{"formula": "Cs2RbRhO6", "sg": "Fm-3m", "case": "(001) biaxial strain, ε = -1%", "xc": "r²SCAN", "ρ_calc [g cm⁻³]": 4.848, "mean distance to the closest neighbouring atom [angstrom]": 2.210, "shortest Rb nearest-neighbour distance [angstrom]": 2.681, "longest Rb bond length in the first coordination shell [angstrom]": 2.737, "(001) out-of-plane strain [%]": 0.376}
{"formula": "WCoGe", "sg": "Pnma", "xc": "r²SCAN", "ρ_calc [g cm⁻³]": 13.21, "mean distance to the closest neighbouring atom [angstrom]": 2.396, "a-axis length [angstrom]": 6.185, "length of lattice vector b [angstrom]": 3.626, "c-axis length [angstrom]": 7.070, "mean distance between the tungsten site and the 11 closest atoms [angstrom]": 2.740}